Simulation summary

At the HSE06 + SOC level, holes in the valence band of KH$_{4}$C$_{2}$PO$_{6}$ [P2$_{1}$, no. 4] (remark: The holes are so heavy that they may hop rather than move in bands, which the calculation assumes) shows a Seebeck coefficient α for a doping density of 1e+18/cm³ at 300 K of 758 uV/K, a Seebeck coefficient α for a doping density of 1e+19/cm³ at 300 K of 559 uV/K, a Seebeck coefficient α for a doping density of 1e+20/cm³ at 300 K of 361 uV/K and a Seebeck coefficient α for a doping density of 1e+21/cm³ at 300 K of 164 uV/K.

According to r²SCAN + SOC, n-type conduction in strontium tin selenide SrSnSe$_{2}$ [Cm, no. 8] (remark: The undoped crystal's own electrons and holes change the coefficient by 10 μV/K or more up to 10¹⁸ per cm³ at 600 K and up to 10¹⁹ at 900 K, and the second set's often at heavier doping and lower temperature too. Those values hang on the gap, and on giving electrons and holes the same relaxation time. r2SCAN usually makes a gap too narrow. HSE06 gives these bands a gap of 0.62 eV) has a Seebeck coefficient α for a doping density of 1e+18/cm³ at 300 K of -366 uV/K, a Seebeck coefficient α for a doping density of 1e+19/cm³ at 300 K of -178 uV/K and a Seebeck coefficient α for a doping density of 1e+20/cm³ at 300 K of -59 uV/K.

According to r²SCAN + SOC, n-type conduction in barium zinc niobium oxide Ba$_{3}$ZnNb$_{2}$O$_{9}$ [P-3m1, no. 164] has a Seebeck coefficient α for a doping density of 1e+18/cm³ at 300 K of -533 uV/K, a Seebeck coefficient α for a doping density of 1e+19/cm³ at 300 K of -340 uV/K, a Seebeck coefficient α for a doping density of 1e+20/cm³ at 300 K of -185 uV/K and a Seebeck coefficient α for a doping density of 1e+21/cm³ at 300 K of -111 uV/K.

At the hybrid DFT (HSE06) level, hole carriers in ErB₂C₂ [P4/mbm] shows a Seebeck coefficient α for a doping density of 1e+18/cm³ at 300 K of -5 uV/K, a Seebeck coefficient α for a doping density of 1e+19/cm³ at 300 K of -5 uV/K, a Seebeck coefficient α for a doping density of 1e+20/cm³ at 300 K of -5 uV/K and a Seebeck coefficient α for a doping density of 1e+21/cm³ at 300 K of -6 uV/K.